Calculations on Sr2HfPbO6 (space group Fm-3m) with DFT (PBE) yield an electron effective mass of 0.31 m₀.

With optB88-vdW, we obtain for MgFBr (space group P63/mmc) ([1-100] axis strained by +2.4%, remaining dimensions unchanged) an electron effective mass of 0.38 m₀.

Calculations on Ga3AlO6 (space group Cm) ((100) plane strained biaxially by +1%, remaining dimensions unchanged) with DFT (PBE) yield an electron effective mass of 0.25 m₀.

With DFT (PBE), we obtain for RuFeSe4 (space group P2/m) an electron effective mass of 1.35 m₀.

With DFT (PBEsol), we obtain for GaB5P6 (space group P31m) an electron effective mass of 0.30 m₀.

Calculations on BaLaGaO4 (space group I4mm) with PW91 yield an electron effective mass of 0.69 m₀.

Calculations on GaAl7As4Sb4 (space group Cm) ((100) plane strained biaxially by +3%, remaining dimensions unchanged) with DFT (PBEsol) (remark: doubtful: the gap is so narrow that the bands may be inverted) yield an electron effective mass of 0.08 m₀.

With LAK, we obtain for titanium orthosilicate (TiSiO4) (space group P-421m) an electron effective mass of 2.45 m₀.

With vdW-DF-cx, we obtain for Mg5S4Se (space group R3m) an electron effective mass of 0.24 m₀.

With DFT (PBEsol), we obtain for NaMgHBr2 (space group Pmmm) an electron effective mass of 0.36 m₀.

With r2SCAN meta-GGA, we obtain for a sheet of Sb2AsPSe8 an electron effective mass of 0.22 m₀.

With r2SCAN meta-GGA, we obtain for AlB3N2P2 (space group P3m1) (remark: doubtful) an electron effective mass of 0.32 m₀.

Calculations on ZnInGaTe4 (space group C2) (under biaxial strain of +1.5% in the (001) plane) with r2SCAN meta-GGA (remark: doubtful) yield an electron effective mass of 0.14 m₀.

With r2SCAN meta-GGA, we obtain for Ca2TiSnO6 (space group P4/mmm) (remark: doubtful) an electron effective mass of 0.69 m₀.

Calculations on KAlZr2O6 (space group Amm2) with r2SCAN meta-GGA yield an electron effective mass of 0.63 m₀.

Calculations on Si2GeO6 (space group C222) with GLLB-SC yield an electron effective mass of 0.61 m₀.